Simulation summary

formula & symmetry & method & wavelength at the reflectance minimum [nm] & reflectivity at the dip wavelength [%] \\
\hline
ScPd3Au2 & Cmmm & r2SCAN & 460 & 51 \\
PdIrSr2N & No. 123 & r2SCAN & 580 & 48 \\
ZnCuBa2 & No. 38 & r2SCAN & 420 & 40 \\
Cu6Eu2P5 & No. 139 & r2SCAN & 720 & 36 \\
Sn2Ga3CuY3 & No. 189 & r2SCAN & 660 & 53 \\
Zn3CuPt4La2 & No. 115 & r2SCAN & 520 & 47 \\
LaPd2SbAs & P4/nmm & r2SCAN & 690 & 42 \\
Al3Zn5Ca2 & No. 72 & r2SCAN & 440 & 49 \\
Ca2Ni2Sn & C2/c & r2SCAN & 420 & 45 \\
rhombohedral Cr2Se3 & R-3 & r2SCAN & 650 & 34 \\
Pd6MgCa & No. 123 & r2SCAN & 480 & 50 \\
Ag5SnSe5 & C2/m & r2SCAN & 670 & 28 \\
Ga5PdSr2 & No. 63 & r2SCAN & 390 & 53 \\
ZnV4GeC2 & No. 187 & r2SCAN & 740 & 52 \\
SnRh3Mg3 & No. 166 & r2SCAN & 740 & 56 \\
RhGeSb & No. 14 & r2SCAN & 660 & 41 \\